compound	symmetry	functional	result
tetragonal Nb₄NiGe	P4/mcc	r²SCAN	current spin polarization P (majority minus minority) 0.0 %; smallest principal value of the plasma frequency tensor 2.07 eV; intraband plasma frequency maximised over crystal directions 3.21 eV; ρλ figure of merit 17.4 10⁻¹⁶ Ω m²; ρ0λ along the optimal transport axis 11.1 10⁻¹⁶ Ω m²; ρ0λ along the worst transport axis 24.4 10⁻¹⁶ Ω m²
ScPt2Si	Cmcm	r²SCAN	current spin polarization P (majority minus minority) 0.0 %; smallest principal value of the plasma frequency tensor 2.87 eV; intraband plasma frequency maximised over crystal directions 5.00 eV; ρλ figure of merit 22.5 10⁻¹⁶ Ω m²; ρ0λ along the optimal transport axis 13.2 10⁻¹⁶ Ω m²; ρ0λ along the worst transport axis 35.4 10⁻¹⁶ Ω m²
La3In	P63/mmc	PBE	current spin polarization P (majority minus minority) 0.0 %